DFT results

Ga on As's site next to S on As's site in zinc-blende GaAs (F-43m) (charge +1, Cs symmetry) was studied in HSE06 at r²SCAN's lattice (remark: the ground state's spin is unsure), where its mean distance from S to 4 Ga neighbours (for the defect's S, 64-site cell, one k-point) equals 2.468 Å.